indium gallium oxide (amorphous, 1 In per 5 Ga), O atom (bonded to 3 Ga; 3.68 Å from the defect) at interstitial H (charge -1; as a hydroxyl; nearest metals Ga at 2.5 Å, Ga at 2.6 Å, Ga at 2.8 Å, Ga at 3.0 Å and Ga at 3.2 Å)
functional: DFT-r2SCAN
remark: not checked against measurements; a learned potential made the glass; metals trap two of the electrons, and in HSE06 such forms are almost never as stable as charge +1; includes a lasting rearrangement of the glass; without the cell's charged background, about 0.2 eV higher per unit of positive charge; with the core hole its sign may differ
initial-state O 1s binding-energy shift (relative to its element's mean in the defect-free film): -0.14 eV
initial-state O 1s binding-energy shift (relative to the same atom without the defect): -0.33 eV

Ni substituted for Cu at the (211) twin boundary of the θ phase CuAl2, segregant areal density 1.36 nm^-2
functional: RPBE
remark: not checked against measurements; may include another fault beside the boundary
segregation energy from the same sort of site in bulk CuAl2 (negative if bound) (most stable site): -0.16 eV